First-principles data

compound & space group & case & functional & remark & result \\
\hline
wurtzite ZnO & - & Liᵢ, charge +1, atom: Li with 3 O at 1.92 Å and 6 Zn at 2.40 to 2.48 Å, part of the defect & r2SCAN & - & ground-state Bader charge of Li 0.84 e \\
tantalum aluminum carbide (Ta₃Al₂C) & No. 213 & structure optimized with r2SCAN & PBEsol & - & ρλ at constant λ 36.0 ×10⁻¹⁶ Ω m² \\
gas-phase pre-insertion complex of ZnCl₂ and SiCl₂ leading to Zn(SiCl₃)Cl & - & singlet state & PW6B95-D3(BJ)//ωB97X-D3(BJ) & not checked against measurements & ΔH_298 with respect to the isolated reactants -85.9 kJ/mol \\
CH₃ adsorbed on HfN(100) exposing both Hf and N atoms & - & - & rev-vdW-DF2 & this method missed its lab check; the program warned about an electronic state & adsorption energy, with more negative values meaning stronger binding -2.48 eV; ΔE_form (ref. CH₄(g) and H₂(g)) -0.02 eV \\
the reaction RuO2* → RuO* + O* on Ru(0001) precovered with 3.9 C per nm² & - & 1.02 nm² cell & r2SCAN+rVV10//rev-vdW-DF2 & this method puts whole depositions too far uphill; the layer rearranges into a higher form than its reference, and a lower one may exist; the search may have missed a lower arrangement of the layer & ΔE_rxn (species adsorbed separately) -0.04 eV \\
amorphous In-Zn oxide (In:Zn = 1:1) & - & O atom (of a hydroxyl; neighbours Zn at 2.04 Å (which has 4 O), Zn at 2.05 Å (4 O), In at 2.24 Å (6 O); H at 0.970 Å; 0.97 Å from the defect) at interstitial H (charge +1; as a hydroxyl; nearest metals Zn at 2.5 Å, Zn at 2.5 Å, In at 2.8 Å, In at 2.9 Å and In at 3.1 Å) & LAK with a full core hole on r2SCAN geometries & such values missed their lab check; a learned potential made the glass & E_onset(with defect) − E_onset(without defect) for the same atom's O K-edge absorption 2.06 eV; O K-edge absorption centroid shift relative to the same atom without the defect 1.18 eV \\
gaseous CHClBr2 & - & name: dibromochloromethane & ωB97X-D3(BJ) & - & C Hirshfeld charge -0.03 e; H Hirshfeld charge 0.07 e; Cl Hirshfeld charge -0.02 e; Hirshfeld (stockholder) charge of each Br atom -0.01 e \\
bare Mo(110) versus AlN(0001), with NH₂ on three in four of the top Al atoms and NH₃ on the rest & - & initial uptake of Mo(C6H6)2 with no inhibitor, under 10 Pa of precursor & transition-state theory on optB88-vdW//r2SCAN+rVV10 (no better than guessing on published processes) & r2SCAN+rVV10 missed its lab check on sticking probabilities; first steps on ideal surfaces, not a film's selectivity; this approach missed its lab check on selectivity; uptake on AlN is rough; uptake on Mo(110) may be too high & log10 of the relative uptake rate on Mo(110) versus AlN at 150 °C 18.7; log10 of the relative uptake rate on Mo(110) versus AlN at 250 °C 15.9; log10 of the relative uptake rate on Mo(110) versus AlN at 350 °C 14.0 \\